Simulation summary

Selenium on the bromine site (SeBr) in antifluorite dipotassium hexabromoosmate (site fraction 1/24) was studied in DFT (PBEsol) (remark: doubtful: the result may have an error that comes from the set-up or the analysis), where its density of electronic states g(E) within roughly 0.4 eV on either side of the Fermi level equals 0.448 states/eV per atom.
Within rSCAN, Co2NiSi6 (P-3m1, No. 164) is found to have a density of electronic states g(E) within roughly 0.4 eV on either side of the Fermi level of 0.223 states/eV per atom.